As measured, SbO2 (phase not stated) has a density of 6.641 g/cm³ (powder, specific gravity, heated at 740-830 C for 21 h) and a cohesive energy of 4.1853 eV per atom (0 K).
Task: estimate the DFT-r2SCAN result for β-SbO₂.
Answer: density 6.61 g/cm³, energy above competing phases -85 meV/atom and cohesive energy 4.24 eV/atom